hexagonal MgNi6Ge6 (P6/mmm), r2SCAN-relaxed structure by r2SCAN+SOC + Boltzmann transport with a constant mean free path (remark: the same calculation in r2SCAN missed its lab check; so anisotropic that a polycrystal's value can lie far from the mean) => 1/(e·abs(mean RH)) at 295 K 2.34 ×10²² cm⁻³, μH/λ at 295 K (mean free path λ in nm) 2.02 cm² V⁻¹ s⁻¹
amorphous 4:2:3 indium-gallium-zinc oxide, O atom (bonded to 2 Ga and 1 Zn; to 2 Ga and 2 Zn without the defect; 3.10 Å from the defect) at an O vacancy (charge 0; the missing O was bonded to 1 In, 1 Ga and 2 Zn; nearest metals Ga at 1.7 Å, Zn at 1.9 Å, Zn at 2.0 Å, In at 2.9 Å and Ga at 3.2 Å) by HSE06 on r2SCAN geometries (remark: such values missed their lab check; a learned potential made the glass) => ¹⁷O quadrupole coupling C_Q (eQV_zz/h) 2.30 MHz
Ge in place of one Ta atom 4.2 Å below the Si-terminated TaSi2(10-12) surface by RPBE on rescaled rev-vdW-DF2 geometries (remark: the same calculation in rev-vdW-DF2 missed its lab check on pure metals) => substitution energy of Ge for Ta relative to bulk Ge and bulk Ta 4.30 eV
monoclinic HfO2, La substituting for Hf neighboring a H interstitial defect, charge -1, spin 1/2, about C1 symmetry, nucleus: Hf with 7 O at 2.03 to 2.26 Å and 1 H at 2.37 Å, with the most spin by r2SCAN on HSE06 geometries (remark: hardly checked against measurements for such a metal; this charge is never the stable one; the orbital term is left out, and may be large; the isotropic part lacks core polarization) => ¹⁷⁷Hf Fermi contact hyperfine interaction -20.2 MHz, ¹⁷⁷Hf anisotropic hyperfine parameter b (A∥ = a + 2b) 5.51 MHz
0.25 ML O(hcp)/Ru(0001)-(2×2), surface Ru atom (bonded to H and 9 Ru, and to C of the adsorbate; 1.2 Å below the adsorbate-free surface's top heavy atom) beside reacted AlMe3 (split into C2H6Al (on O and Ru) and CH3 (on Ru)), surface concentration Γ = 0.99 nm⁻² by r2SCAN on r2SCAN+rVV10 geometries (remark: other products may be lower) => ground-state Bader charge of Ru 0.08 e, q_Bader(Ru) with the core hole (hole charge included) -0.21 e
Si–N bond scission by N(CH3)4⁺/OH⁻ in water for the Si(NH2)3-N(SiH3)2 cluster model of silicon nitride, associative mechanism, 3 additional explicit waters, preformed etchant complex at 1 mol/L by ωB97M-V/SMD//B3LYP-D4 (remark: this method missed its lab check) => electronic energy of the pre-reaction complex with respect to the separated reactants -44.7 kJ mol⁻¹, electronic energy of the first transition state (Si-O bond formation) relative to the separated reactants -12.6 kJ mol⁻¹, ΔEel(separated reactants → intermediate adduct) -52.9 kJ mol⁻¹, ΔE(TS2, Si–N cleavage + H transfer) vs. separated reactants -24.1 kJ mol⁻¹, electronic energy of the exit-channel complex relative to the separated-reactant asymptote -87.0 kJ mol⁻¹
Pb-doped tetragonal (P42/nmc) Hf0.5Zr0.5O2 with Pb on 3.12% of cation sites and compensating vacancies on 1.56% of O sites, zero external stress, random alloy modelled by one Zr16Hf15PbO63 SQS by LDA (remark: not checked against measurements) => computed E_gap (counting any defect levels) 3.16 eV
pristine W(110), ordered monolayer of the carboxylic acid C3H6O2 (R-COOH → RCOO* + ½ H2, R = ethyl), 4.72 × 10¹⁴ molecules/cm², 1 per cell by r2SCAN+rVV10 on rev-vdW-DF2 geometries (remark: not checked against measurements) => monolayer formation energy per molecule from the uncoated substrate and the vapor (negative values favorable) -2.42 eV, bare-substrate work function 5.02 eV
one Ti atom on a free-standing 1H-MoS2 sheet with an O impurity on one S site of the upper surface, transition state for permeation through the layer by r2SCAN+rVV10 => height relative to the layer mid-plane (negative below) 0.49 Å, Bader charge on the Ti atom 1.62 e, Hirshfeld spin moment of Ti 0.00 Bohr magnetons, M_tot 0 Bohr magnetons, d_min(Ti–O) 1.83 Å, d_min(Ti–S) 2.34 Å
fluorinated (111) surface of cubic bixbyite In2O3 with 10.1 F atoms per nm², surface O atom (bonded to 3 In; 1.4 Å below the surface's top heavy atom; one of 3 alike) by HSE06 ΔSCF on r2SCAN+rVV10 geometries (remark: its lab check passed, but had no case like this; one of several forms of this termination) => vacuum-referenced O 1s core-level binding energy calibrated against one experimental peak 536.13 eV, O 1s chemical shift referenced to the substrate's own O 1s line 0.01 eV
tetragonal TiAl3 (I4/mmm), Ge substituting for Ti by r²SCAN => Bader charge on Ge -1.01 e, local magnetic moment on Ge 0.0 Bohr magnetons, relaxation volume ΔV_rel 5.2 Å^3, d_min(Ge-Al) 2.73 Å
η-AuSn4 (Ccce), crystal structure from r2SCAN, cell edges c, a, b in order of increasing length by LAK => areal ballistic conductance for transport normal to the (111) plane 0.498 ×10¹⁵ S/m²
aqueous equilibrium [Ce(H2PO4)(H2O)7]²⁺ + H2O ⇌ [Ce(HPO4)(H2O)8]⁺ + H⁺, ligand, in any protonation state: phosphate by ωB97M-V/SMD//B3LYP-D4 with no outer waters and a literature proton hydration energy (remark: this method missed its lab check; the method's mean absolute error on like measurements is 4.1 log units) => −log Ka at 25 °C 2.0, standard molar Gibbs energy of reaction at 25 °C 11.2 kJ mol⁻¹
α-Al2O3 (R-3c), Nb substituting for Al, q = +2, without phonon-carrier scattering, orientational average by HSE06 (partly with r2SCAN force constants) + T-matrix and Boltzmann transport (remark: the same calculation in r2SCAN missed its lab check on dopants that give free carriers; the defect's scattering is probably a little low; may not be converged in the phonon mesh) => lattice contribution to the thermal conductivity at 300 K with 1 × 10¹⁷ defects per cm³ 37.3 W m⁻¹ K⁻¹, 300 K lattice thermal conductivity at a defect density of 1E18 cm-3 37.1 W m⁻¹ K⁻¹, lattice thermal conductivity (LTC) with 1 × 10^19 defects/cm^3 at T = 300 K 35.4 W m⁻¹ K⁻¹, κph (T = 300 K, N_def = 1 × 10²⁰ cm⁻³) 27.0 W m⁻¹ K⁻¹, lattice part of the thermal conductivity at 300 K with 1 × 10²¹ defects per cm³ 13.5 W m⁻¹ K⁻¹
the gas-phase dissociative ionization e⁻ + Sc(SH)3 → Sc(SH)2 + SH⁺ + 2 e⁻ by r2SCAN-D4//ωB97X-D3(BJ) (remark: not checked against measurements) => thermochemical threshold at 0 K 14.36 eV
tmeda adsorbed on Al/Ni-terminated NiAl(110), tmeda: tetramethylethylenediamine by detailed balance with unit sticking on optB88-vdW//rev-vdW-DF2 (remark: the same calculation in rev-vdW-DF2 missed its lab check on binding energies) => lg(k_des/s⁻¹) at T = 200 °C 3.2, lg(k_des/s⁻¹) at T = 300 °C 5.9, lg(k_des/s⁻¹) at T = 400 °C 7.7